Computed values

| Compound | Symmetry | Case | Functional | Remark | Result |
|---|---|---|---|---|---|
| cubic FeZrF6 | - | V_Zr (q = 0), supercell of 32 atoms | r²SCAN | doubtful: the smearing may have much effect on the result | total spin magnetic moment of the cell 19.44 Bohr magnetons; largest on-site spin moment 4.089 Bohr magnetons |
| Ga3Al2P2As3 | C2, monoclinic | Fe_Ga (next to 3 As and 1 P), 1 out of 9 | PBEsol | doubtful: the moment doesn't fit the electron count, so bands are partly filled on this k-mesh | total spin magnetic moment of the cell 4.778 Bohr magnetons; largest on-site spin moment 3.200 Bohr magnetons |
| Cu2ZnO4 (copper zinc oxide) | C2/c, monoclinic | Cu_Zn (q = 0), supercell of 28 atoms | r²SCAN | - | total spin magnetic moment of the cell 1 Bohr magnetons; largest on-site spin moment 0.628 Bohr magnetons |
| Cd2HgS2Te | I-4m2, tetragonal | Au_Cd, 1 out of 10 | r2SCAN+D3(BJ)-ATM | - | total spin magnetic moment of the cell 0.996 Bohr magnetons; largest on-site spin moment 0.188 Bohr magnetons |
| wurtzite GaAs | - | Ca_Ga, 1 out of 18 | PBEsol | doubtful | total spin magnetic moment of the cell 0.179 Bohr magnetons; largest on-site spin moment 0.015 Bohr magnetons |
| intermetallic TiAu2 | I4/mmm, tetragonal | Rh_Ti, 1 out of 9 | PBEsol | doubtful | total spin magnetic moment of the cell 1.738 Bohr magnetons |
| stannite-type Cu2HgSnTe4 | - | Zr_Hg, 1 out of 4 | r²SCAN | doubtful | total spin magnetic moment of the cell 0.445 Bohr magnetons; largest on-site spin moment 0.222 Bohr magnetons |
| CrPO5 | Cc, monoclinic | vanadium atom occupying a Cr lattice site, 1 out of 4 | r²SCAN | - | total spin magnetic moment of the cell 3 Bohr magnetons; largest on-site spin moment 0.886 Bohr magnetons |
| Nb2O5 | P-1 | Ni substituting for Nb, 1 in 8 | optB88-vdW | - | total spin magnetic moment of the cell 2.991 Bohr magnetons; largest on-site spin moment 1.129 Bohr magnetons |
| ReSTe | F-43m, cubic | Ge_Re, 1 out of 16 | r²SCAN | doubtful: the moment doesn't fit the electron count, so bands are partly filled on this k-mesh | total spin magnetic moment of the cell 1.75 Bohr magnetons; largest on-site spin moment 0.440 Bohr magnetons |
| M'-type LuTaO4 | - | Mo_Lu, 1 out of 4 | PBEsol | - | total spin magnetic moment of the cell 2.999 Bohr magnetons; largest on-site spin moment 2.288 Bohr magnetons |
| Cd2Zn5S5Se2 | R3m, rhombohedral | V_Zn (q = 0) (site 1 of 5), supercell of 42 atoms | PBEsol | doubtful: the moment doesn't fit the electron count, so bands are partly filled on this k-mesh | total spin magnetic moment of the cell 0.916 Bohr magnetons; largest on-site spin moment 0.099 Bohr magnetons |
| NiBiF5 (nickel bismuth fluoride) | C2/c, monoclinic | Fe_Ni, 1 out of 4 | r²SCAN | not the ground state | total spin magnetic moment of the cell 10 Bohr magnetons; largest on-site spin moment 3.750 Bohr magnetons |
| CaSnO3 (calcium tin oxide) | R-3, rhombohedral | Mo_Sn, 1 out of 6 | vdW-DF-C09 | - | total spin magnetic moment of the cell 2 Bohr magnetons; largest on-site spin moment 1.483 Bohr magnetons |
| AgMnO2 | C2/m | neutral O vacancy, 36-atom cell | r²SCAN | not the ground state | total spin magnetic moment of the cell 36 Bohr magnetons; largest on-site spin moment 3.530 Bohr magnetons |
| BaMgF4 (barium magnesium fluoride) | Cmc2_1, orthorhombic | Cu_Mg, 1 out of 4 | PBEsol | - | total spin magnetic moment of the cell 1 Bohr magnetons; largest on-site spin moment 0.727 Bohr magnetons |